Calculated properties

compound; space group; case; theory; calculated band gap Eg [eV]
Al3CuLa2; #156; -; PBEsol; 0.00
Ca3SbBr3; #221; -; DD-r2SCANH; 3.07
GaTiSi; #63; +2.4% (001) biaxial strain; LDA; 0.00
ZnIrTiY; #216; lattice fixed to that of YScIrZn; LAK; 0.00
Al2BaS2Se2; #66; -; HSE12s; 4.31
ordered Na0.4K0.6Br; #12; lattice fixed to that of Na2Tl3Br5; HSE12s; 5.40
rhombohedral perovskite NbKO3; -; +2% (11-20) biaxial strain; GW (G₀W₀@HSE06); 4.28
Ba2CaS3; P-3m1; -; r2SCAN0; 3.95
PbZnAsSb; #9; -; vdW-DF-C09; 0.00
CsRbTe; P4/nmm; -1.5% biaxial strain in the (001) plane; DD-RSH-CAM; 3.71
Au2Ca2AsP; #156; -; vdW-DF-cx; 0.00
RhSi; P21/c; -; r²SCAN; 0.00
Zn2SrBaSiGe; #156; -; HSE06; 0.00
Mo2TiTa; #65; -; HSE06; 0.00
ordered Mg0.875Hg0.125O; #47; -; PBEsol; 1.37
PbZnAg2Te4; #121; under 3 GPa pressure; r2SCAN+D3(BJ); 0.00